compound; space group; case; functional; remark; result
Ba3SrNb2O9; P-3m1; Cl substituting for O (6-fold site), 1 in 18; HSE06; -; "computed widest gap near the Fermi level 3.841 eV; computed gap between filled and empty levels 0.000 eV"
orthorhombic VCo2NiSi5; Imm2; (100) slab, 3.7 Å thick film; PBEsol; -; surface energy 2.0 J/m2
orthorhombic Pb3O4; Pbam; Ni_{Pb} (site 1 of 2), substitution level 1/12; LAK; doubtful: it includes the strain energy of another functional's geometry; substitution energy 1.4 eV
orthorhombic UCoGe; Pnma; (010) slab, 6.5 Å thick film; BEEF-vdW; -; net moment 0.5 μB/atom
monoclinic fergusonite LuNbO4; -; -; RS-DDH; -; "computed widest gap near the Fermi level 5.592 eV; computed gap between filled and empty levels 5.592 eV"
monoclinic In3PAs2; Pm; S_{P} (site 1 of 2), substitution level 1/4; HSE06; doubtful: it includes the strain energy of another functional's geometry; substitution energy 0.3 eV
tetragonal Cs2NbSBr5; I4mm; Bi_{S}, substitution level 1/4; r2SCAN; -; "lattice constant a 7.658 Å; lattice constant c 11.00 Å; mean distance from the doped site to its nearest neighbour 2.752 Å; change in volume per atom 1.770 %"
rhombohedral Cd7S3SeTe3; R3m; -; PBEsol; -; computed gap between filled and empty levels 0.000 eV
tetragonal NbMnAu2; P4/mmm; -; PBEsol+DMFT; -; "largest lasting moment of a d shell in the paramagnet 3.792 μB; largest instantaneous moment of a d shell 3.898 μB"
NaIBr3; P-1; -; HSE06; doubtful: it includes the strain energy of another functional's geometry; energy of formation -0.8 eV/atom
trigonal CdHg2Zn3S6; P3m1; Bi_{Zn} (site 1 of 3), substitution level 1/12; r2SCAN; -; substitution energy 2.9 eV
tetragonal TiPtAuCu; I-4m2; Cu_{Ti}^{0}, pure-element reservoirs, 32-atom supercell; PBEsol; -; defect formation energy 1.2 eV
A15 Cr3Si; -; Pt_{Si}, substitution level 1/8; r2SCAN+rVV10; -; substitution energy 1.6 eV
monoclinic PdP2S6; C2; -; PET-MAD-S 1.6+D3(BJ) (machine-learned potential); without LO-TO splitting; top optical phonon 572 cm-1
tetragonal Au3In4Sn2; I-4m2; (100) slab, 7.0 Å thick film; r2SCAN; doubtful: the cell's symmetry or starting geometry may have kept it from a lower structure; work function 4.3 eV
PdNi6; R-3m; (11-20) surface, 3.8 Å film; LDA; -; net moment 0.7 μB/atom